ZnGaInO4 [R3m, #160], under biaxial strain of +2.4% in the (0001) plane by GGA-PBEsol => strain energy 9.932 meV per atom, mean in-plane stress (negative in compression) 5.619 GPa
Cd4Se2STe [Pmm2, #25], +1.5% [100] uniaxial strain by Stillinger-Weber (force field) => strain energy 1.382 meV per atom, σ_uniaxial (tensile > 0) 1.056 GPa
WHfO4 [P21, #4], uniaxially strained by +3.6% along [100], zero transverse strain by GGA-PBE => strain energy 14.63 meV per atom, σ_uniaxial (tensile > 0) 11.74 GPa
ordered Cd0.5Zn0.5S [Ima2, #46], under biaxial strain of -3% in the (100) plane by PET-OMat-S+D3(BJ) (machine-learned potential) => strain energy 13.10 meV per atom, mean in-plane stress (negative in compression) -3.115 GPa
Mg2Ti3O8 [P63mc], -1.5% uniaxial strain along [0001] by GGA-PBEsol => strain energy 1.168 meV per atom, σ_uniaxial (tensile > 0) -2.196 GPa
HfTa2Nb2C5 [R-3m], -4.5% biaxial strain in the (0001) plane, other dimensions held by PET-MAD-S 1.6 (machine-learned potential) => strain energy 93.57 meV per atom, mean in-plane stress (negative in compression) -32.76 GPa
Sn2GeSiO8 [Cmm2, #35], under biaxial strain of +1.5% in the (010) plane by MACE-MPA-0 (machine-learned potential) => strain energy 7.574 meV per atom, mean in-plane stress (negative in compression) 7.348 GPa
η2-CuAl [C2/m, #12], under biaxial strain of +2.4% in the (001) plane by EAM (force field) => strain energy 12.50 meV per atom, mean in-plane stress (negative in compression) 4.930 GPa
BaLi4N2 [I41/amd, #141], under biaxial strain of -0.5% in the (110) plane by PET-OMat-S (machine-learned potential) => strain energy 0.235 meV per atom, mean in-plane stress (negative in compression) -0.476 GPa
FeNi [P2/m, #10], +1.5% shear deformation between [100] and [010] by MACE-MPA-0 (machine-learned potential) => strain energy 0.689 meV per atom, shear stress component 1.289 GPa
SnZrSr2O6 [I4/m, #87], uniaxially strained by +1.6% along [001], zero transverse strain by rigid-ion Morse (force field) => strain energy 3.498 meV per atom, σ_uniaxial (tensile > 0) 4.926 GPa
VMnO4 [Pmn21, #31], +6.75% shear deformation between [100] and [001] by PET-OMat-S (machine-learned potential) => strain energy 8.952 meV per atom, shear stress component 3.776 GPa
GaIn2P3 [P3m1, #156], +1.2% shear deformation between [1-100] and [11-20] by GGA-PBEsol => strain energy 0.424 meV per atom, shear stress component 0.476 GPa
NaRb3H4 [Pmmm], +0.5% uniaxial strain along [010] by CHGNet 0.3.0 (machine-learned potential) => strain energy 0.052 meV per atom, σ_uniaxial (tensile > 0) 0.139 GPa
wurtzite ZnSe [P63mc], +1.5% biaxial strain in the (0001) plane by Stillinger-Weber (force field) => strain energy 3.535 meV per atom, mean in-plane stress (negative in compression) 1.722 GPa
GeSSe, two-dimensional structure, +1.5% in-plane biaxial strain by LAK => strain energy 5.874 meV per atom, average in-plane stress (tensile positive) 1.543 N/m
3C-SiC [F-43m], +3.6% uniaxial strain along [110] by PBEsol+D3(BJ) => strain energy 17.81 meV per atom, σ_uniaxial (tensile > 0) 15.02 GPa
MnCdCl4, two-dimensional structure, ε_yy = +2%, other strain components zero, y in-plane and ⊥ shortest lattice vector by PET-OMat-S (machine-learned potential) => strain energy 1.541 meV per atom, σ_2D (uniaxial, tensile positive) 0.574 N/m
w-BN, under biaxial strain of +1% in the (10-10) plane by GFN1-xTB (tight binding) => strain energy 3.642 meV per atom, mean in-plane stress (negative in compression) 9.743 GPa
WS2 [P63/mmc, #194], under biaxial strain of -0.8% in the (0001) plane by PET-OMAD-S+D3(BJ) (machine-learned potential) => strain energy 2.169 meV per atom, mean in-plane stress (negative in compression) -2.682 GPa
GaBP2 [R3m, #160], +2% biaxial strain in (0001), no Poisson relaxation by r²SCAN => strain energy 10.06 meV per atom, mean in-plane stress (negative in compression) 4.884 GPa
bcc Ta, under biaxial strain of +3% in the (110) plane by spline MEAM (force field) => strain energy 30.63 meV per atom, mean in-plane stress (negative in compression) 8.354 GPa
CaCdZn [Ima2], +1.5% biaxial strain in the (001) plane by PET-OMAD-S (machine-learned potential) => strain energy 1.838 meV per atom, mean in-plane stress (negative in compression) 0.925 GPa
HfSSe [P3m1, #156], under biaxial strain of -1.5% in the (0001) plane by PBE+D3(BJ) => strain energy 5.379 meV per atom, mean in-plane stress (negative in compression) -2.430 GPa
Sn4SSeTe2 [P2/m, #10], under biaxial strain of +3% in the (001) plane by PET-OMAD-S (machine-learned potential) => strain energy 8.640 meV per atom, mean in-plane stress (negative in compression) 1.591 GPa
W3NbSe5Te3 [Cm, #8], under biaxial strain of +1% in the (100) plane by rev-vdW-DF2 => strain energy 2.554 meV per atom, mean in-plane stress (negative in compression) 1.720 GPa
W2SSeTe2 [P3m1], -3% biaxial strain in the (0001) plane by SevenNet-0+D3(BJ) (machine-learned potential) => strain energy 18.93 meV per atom, mean in-plane stress (negative in compression) -4.913 GPa
ordered Ge0.875Sn0.125 [P3m1, #156], +3% biaxial strain in (0001), no Poisson relaxation by PET-OMAD-S (machine-learned potential) => strain energy 18.03 meV per atom, mean in-plane stress (negative in compression) 3.666 GPa
Hf2ZrNbO8 [P-4m2], +1.5% uniaxial strain along [110] by GGA-PBE => strain energy 2.860 meV per atom, σ_uniaxial (tensile > 0) 5.683 GPa
SnSi5C6 [Cm], -1.2% biaxial strain in the (001) plane by MACE-MPA-0 (machine-learned potential) => strain energy 4.083 meV per atom, mean in-plane stress (negative in compression) -4.828 GPa
CoNi3B2 [Fmm2], -0.75% biaxial strain in the (001) plane by SevenNet-l3i5 (machine-learned potential) => strain energy 1.373 meV per atom, mean in-plane stress (negative in compression) -3.407 GPa
B2 FeCo [Pm-3m, #221], +0.8% [001] uniaxial strain by SevenNet-l3i5 (machine-learned potential) => strain energy 0.022 meV per atom, σ_uniaxial (tensile > 0) 0.077 GPa